- alpha-sodium ferrite (space group R-3m, no. 166): r2SCAN+U vibrational free energy (50 K) 61 meV/atom, vibrational free energy (100 K) 60 meV/atom, vibrational free energy (200 K) 52 meV/atom, vibrational free energy (298 K) 37 meV/atom, vibrational free energy (600 K) -47 meV/atom, vibrational free energy (1000 K) -216 meV/atom
- ZnMn2GeO6 (space group R3, no. 146): r2SCAN+U vibrational free energy (50 K) 70 meV/atom, vibrational free energy (100 K) 69 meV/atom, vibrational free energy (200 K) 61 meV/atom, vibrational free energy (298 K) 47 meV/atom, vibrational free energy (600 K) -33 meV/atom, vibrational free energy (1000 K) -193 meV/atom
- SrIrTeO6 (space group P312, no. 149): r2SCAN vibrational free energy (50 K) 68 meV/atom, vibrational free energy (100 K) 66 meV/atom, vibrational free energy (200 K) 56 meV/atom, vibrational free energy (298 K) 39 meV/atom, vibrational free energy (600 K) -49 meV/atom, vibrational free energy (1000 K) -220 meV/atom
- Sm2Co(SO4)2(TeO3)2 (space group P-1, no. 2): r2SCAN+U vibrational free energy (50 K) 78 meV/atom, vibrational free energy (100 K) 76 meV/atom, vibrational free energy (200 K) 65 meV/atom, vibrational free energy (298 K) 48 meV/atom, vibrational free energy (600 K) -40 meV/atom, vibrational free energy (1000 K) -209 meV/atom
- MgNi2O3 (space group Immm, no. 71): r2SCAN+U vibrational free energy (50 K) 65 meV/atom, vibrational free energy (100 K) 65 meV/atom, vibrational free energy (200 K) 58 meV/atom, vibrational free energy (298 K) 45 meV/atom, vibrational free energy (600 K) -33 meV/atom, vibrational free energy (1000 K) -193 meV/atom
- CuCdF4 (space group I4/mcm, no. 140): r2SCAN vibrational free energy (50 K) 47 meV/atom, vibrational free energy (100 K) 44 meV/atom, vibrational free energy (200 K) 31 meV/atom, vibrational free energy (298 K) 8 meV/atom, vibrational free energy (600 K) -101 meV/atom, vibrational free energy (1000 K) -303 meV/atom
- LaBS3 (space group Pna21): r2SCAN vibrational free energy (50 K) 54 meV/atom, vibrational free energy (100 K) 51 meV/atom, vibrational free energy (200 K) 36 meV/atom, vibrational free energy (298 K) 13 meV/atom, vibrational free energy (600 K) -98 meV/atom, vibrational free energy (1000 K) -301 meV/atom
- Ga3O3(PO4) (space group R3m, no. 160): r2SCAN vibrational free energy (50 K) 84 meV/atom, vibrational free energy (100 K) 83 meV/atom, vibrational free energy (200 K) 75 meV/atom, vibrational free energy (298 K) 61 meV/atom, vibrational free energy (600 K) -14 meV/atom, vibrational free energy (1000 K) -167 meV/atom
- low-temperature tetragonal (LTT) Nd2NiO4: r2SCAN+U vibrational free energy (50 K) 54 meV/atom, vibrational free energy (100 K) 52 meV/atom, vibrational free energy (200 K) 40 meV/atom, vibrational free energy (298 K) 20 meV/atom, vibrational free energy (600 K) -81 meV/atom, vibrational free energy (1000 K) -271 meV/atom
- Cs3Fe2F9 (space group P63/mmc, no. 194): r2SCAN+U vibrational free energy (50 K) 40 meV/atom, vibrational free energy (100 K) 36 meV/atom, vibrational free energy (200 K) 16 meV/atom, vibrational free energy (298 K) -13 meV/atom, vibrational free energy (600 K) -142 meV/atom, vibrational free energy (1000 K) -371 meV/atom
- Y(ClO4)3 (space group P63/m, no. 176): r2SCAN vibrational free energy (50 K) 94 meV/atom, vibrational free energy (100 K) 92 meV/atom, vibrational free energy (200 K) 81 meV/atom, vibrational free energy (298 K) 65 meV/atom, vibrational free energy (600 K) -17 meV/atom, vibrational free energy (1000 K) -176 meV/atom
- Sr2CaSe3 (space group P-3m1, no. 164): r2SCAN+rVV10 vibrational free energy (50 K) 24 meV/atom, vibrational free energy (100 K) 19 meV/atom, vibrational free energy (200 K) -4 meV/atom, vibrational free energy (298 K) -38 meV/atom, vibrational free energy (600 K) -188 meV/atom, vibrational free energy (1000 K) -446 meV/atom
- Sr2NbVO6 (space group I4/m, no. 87): r2SCAN+U vibrational free energy (50 K) 61 meV/atom, vibrational free energy (100 K) 59 meV/atom, vibrational free energy (200 K) 49 meV/atom, vibrational free energy (298 K) 30 meV/atom, vibrational free energy (600 K) -63 meV/atom, vibrational free energy (1000 K) -242 meV/atom
- SrGa2As2O7 (space group R32, no. 155): r2SCAN vibrational free energy (50 K) 64 meV/atom, vibrational free energy (100 K) 61 meV/atom, vibrational free energy (200 K) 49 meV/atom, vibrational free energy (298 K) 28 meV/atom, vibrational free energy (600 K) -71 meV/atom, vibrational free energy (1000 K) -258 meV/atom
- Ag2ReCl6 (silver hexachlororhenate) (space group R-3, no. 148): r2SCAN+rVV10 vibrational free energy (50 K) 27 meV/atom, vibrational free energy (100 K) 20 meV/atom, vibrational free energy (200 K) -5 meV/atom, vibrational free energy (298 K) -42 meV/atom, vibrational free energy (600 K) -196 meV/atom, vibrational free energy (1000 K) -461 meV/atom
- 14H-silicon carbide: r2SCAN vibrational free energy (50 K) 112 meV/atom, vibrational free energy (100 K) 112 meV/atom, vibrational free energy (200 K) 110 meV/atom, vibrational free energy (298 K) 104 meV/atom, vibrational free energy (600 K) 58 meV/atom, vibrational free energy (1000 K) -51 meV/atom
- cubic magnesium silicide: r2SCAN vibrational free energy (50 K) 43 meV/atom, vibrational free energy (100 K) 41 meV/atom, vibrational free energy (200 K) 30 meV/atom, vibrational free energy (298 K) 8 meV/atom, vibrational free energy (600 K) -98 meV/atom, vibrational free energy (1000 K) -298 meV/atom
- LaY2ScSe6 (space group R3): r2SCAN+rVV10 vibrational free energy (50 K) 24 meV/atom, vibrational free energy (100 K) 19 meV/atom, vibrational free energy (200 K) -5 meV/atom, vibrational free energy (298 K) -41 meV/atom, vibrational free energy (600 K) -193 meV/atom, vibrational free energy (1000 K) -454 meV/atom
- alpha-copper indium diselenide: r2SCAN vibrational free energy (50 K) 24 meV/atom, vibrational free energy (100 K) 18 meV/atom, vibrational free energy (200 K) -6 meV/atom, vibrational free energy (298 K) -42 meV/atom, vibrational free energy (600 K) -196 meV/atom, vibrational free energy (1000 K) -459 meV/atom
- MnF4 (space group P21/c): r2SCAN+U+rVV10 vibrational free energy (50 K) 65 meV/atom, vibrational free energy (100 K) 63 meV/atom, vibrational free energy (200 K) 53 meV/atom, vibrational free energy (298 K) 35 meV/atom, vibrational free energy (600 K) -55 meV/atom, vibrational free energy (1000 K) -231 meV/atom
- BaGaGeH (space group P3m1, no. 156): r2SCAN vibrational free energy (50 K) 64 meV/atom, vibrational free energy (100 K) 60 meV/atom, vibrational free energy (200 K) 41 meV/atom, vibrational free energy (298 K) 14 meV/atom, vibrational free energy (600 K) -105 meV/atom, vibrational free energy (1000 K) -318 meV/atom
- hexagonal WSi2 (space group P6222): r2SCAN vibrational free energy (50 K) 51 meV/atom, vibrational free energy (100 K) 50 meV/atom, vibrational free energy (200 K) 40 meV/atom, vibrational free energy (298 K) 22 meV/atom, vibrational free energy (600 K) -74 meV/atom, vibrational free energy (1000 K) -259 meV/atom
- double perovskite Sr2FeSbO6 (space group P21/c, no. 14): r2SCAN+U vibrational free energy (50 K) 59 meV/atom, vibrational free energy (100 K) 57 meV/atom, vibrational free energy (200 K) 46 meV/atom, vibrational free energy (298 K) 27 meV/atom, vibrational free energy (600 K) -68 meV/atom, vibrational free energy (1000 K) -250 meV/atom
- ThB4O8 (space group C2/c): r2SCAN vibrational free energy (50 K) 117 meV/atom, vibrational free energy (100 K) 117 meV/atom, vibrational free energy (200 K) 112 meV/atom, vibrational free energy (298 K) 104 meV/atom, vibrational free energy (600 K) 52 meV/atom, vibrational free energy (1000 K) -65 meV/atom